r2SCAN+rVV10 run on 2-atom Ir cluster on the clean buckled-dimer Si(100)-p(2×2) surface, lowest-energy configuration found, surface reaction allowed (remark: this method missed its lab check; may include a change of the surface itself; an atom lies within the surface; it reacts with the surface, and a lower structure may well be missing; the program warned about an electronic state) finished: energy per atom relative to the bulk metal = 0.70 eV, cohesive energy per atom of the adsorbed cluster, including its bonding to the surface, vs. free atoms (positive = bound) = 6.88 eV
r2SCAN+rVV10 run on a 4-atom Ru cluster on α-cristobalite SiO2(101) with 4.9 NH2 per nm², lowest form found, unreacted with the surface (remark: this method missed its lab check; may include a change of the surface itself; the surface is metastable, as it has a lower form; the flat form isn't level) finished: energy per atom relative to the bulk metal = 3.45 eV, cohesive energy per atom of the adsorbed cluster, including its bonding to the surface, vs. free atoms (positive = bound) = 3.23 eV, energy to split into supported clusters of 2 and 2 atoms = 2.49 eV
r2SCAN+rVV10 run on 3-atom W nucleus on a substrate-free MoS2 monolayer with one S vacancy for every 16 top S sites, minimum-energy configuration found, non-reacted with the surface (remark: this method missed its lab check; rests on an intact structure that is metastable against reacting with the surface; the flat form isn't level) finished: energy per atom relative to the bulk metal = 3.30 eV, cohesive energy per atom of the adsorbed cluster, including its bonding to the surface, vs. free atoms (positive = bound) = 5.05 eV
DFT (PBEsol) run on cluster of 5 Au atoms on TiN(111) where the next N layer is replaced in full by O, minimum-energy configuration found, non-reacted with the surface (remark: the same calculation in r2SCAN+rVV10 missed its lab check; a larger cell may hold a lower, longer shape; an idealized termination) finished: energy per atom relative to the bulk metal = 1.44 eV, cohesive energy per atom of the adsorbed cluster, including its bonding to the surface, vs. free atoms (positive = bound) = 2.29 eV
r2SCAN+rVV10 run on 6-atom Fe cluster on the bare m-HfO2(-111) surface, minimum-energy configuration found, non-reacted with the surface (remark: this method missed its lab check) finished: energy per atom relative to the bulk metal = 1.64 eV, cohesive energy per atom of the adsorbed cluster, including its bonding to the surface, vs. free atoms (positive = bound) = 3.24 eV, energy to split into supported clusters of 4 and 2 atoms = 2.27 eV, energy to split into supported clusters of 3 and 3 atoms = 2.28 eV